Simulation summary

When W₃MoS₄Te₄ in Pm is calculated with GW (G0W0@PBE), the calculated VBM–CBM gap is 0.85 eV.

We ran PBE on a neutral Hf_Mo center in Ti₂HfMoC₄ in P2/m (32-atom supercell, elemental reference states) and found that its formation energy is -1.58 eV.

When a (001) thin film of iridium (with a thickness of about 10 Å) is calculated with vdW-DF, the workfunction is 5.12 eV.

When a neutral Ni-on-B antisite (site 3 of 4) in FeCoNi2B4 in Pm (32-atom cell) is calculated with LDA, the maximum host-atom displacement Δr_max is 0.197 Å.